| Compound | Case | Functional | Remark | Result |
|---|---|---|---|---|
| bare Cu(110) | surface Cu atom (bonded to 11 Cu, and to Co of the adsorbate; 1.2 Å below the adsorbate-free surface's top heavy atom) beside the adsorbed product of the step CoCp(CO)2 → Co(C5H5)(CO)* + CO*, coverage 0.93 per nm² | RPBE ΔSCF on r²SCAN+rVV10 geometries | its lab check passed, but had no case like this; the product may have lower forms | Cu 2p3/2 binding energy (referenced to the Fermi level, calibrated to one measured line) 932.70 eV; ΔE$_B$(Cu 2p3/2) relative to the substrate line -0.11 eV |
| pristine Cu$_2$O (111) facet | surface Cu atom (bonded to 2 O; 1.1 Å below the adsorbate-free surface's top heavy atom; one of 2 alike) beside reacted AlMe3 (split into CH3Al (on O), CH3 (on O) and CH3CuO (with CuO from the slab, with no bond to the surface)), coverage 0.81 × 10¹⁴ cm⁻² | PBEsol ΔSCF on r²SCAN+rVV10 geometries | its lab check passed, but had no case like this; another termination may be more stable; the surface is metastable, as it has a lower form; includes a rearrangement of the slab; its calibration, in a metal, may not carry over; other products may be lower; less sure for a transition metal in a compound | E$_B$(Cu 2p3/2) (adsorbate-free surface E$_{vac}$ = 0, calibrated to one experimental line) 937.54 eV |